α-quartz SiO2 (P3221), C on Si's site next to C on Si's site, charge +1, C1 symmetry, local vibrational mode: the 3rd highest of 5 by PBEsol at r2SCAN's lattice (remark: its lab check passed, but had no case like this) → vibrational frequency in the harmonic approximation 1485 cm^-1
bare Si(001) slab with the (2×1) reconstruction, band of the scissor of SiH2 bonded to C and Ge (one mode per cell) at the reacting site after the step SiH3CH3(g) → SiH2CH3* + H* (at the two atoms of one dimer (bare Si and bare Ge)), 2.4 nm² cell by PBEsol (remark: the product may have lower forms) → vibrational frequency in the harmonic approximation 888 cm^-1